crystal, space group, system, functional, result
Hf₂ZrN₄, Cmcm, -, PET-OMAD-S (machine-learned potential), modulus of rigidity (Hill average) 136.8 GPa; Hill-averaged Young's modulus 345.5 GPa; VRH Poisson's ratio 0.263; vL (polycrystal) 6.454 km s⁻¹; transverse acoustic velocity vT in polycrystalline form 3.661 km s⁻¹; Debye temperature from elastic constants 533.6 K
CsRb₃Sr₄Sb₄, I4mm, -, GGA-PBEsol, harmonic mean of the directional hole effective masses 0.814 m0; modulus of rigidity (Hill average) 7.02 GPa; Hill-averaged Young's modulus 18.41 GPa; maximum zone-centre phonon frequency ω_max of the modelled cell 150.0 cm^-1; mixing energy relative to RbSrSb and CsSrSb in the P4/nmm structure 0.811 meV/atom; VRH Poisson's ratio 0.311
Ti4InSbN2, P-6m2, -, SCAN+rVV10, DOS near EF (about ±0.2 eV) 0.662 states/eV per atom
SrAuGa₂Sn(100), Imm2, 4.4-Å-thick slab, mBEEF, electron work function 4.0 eV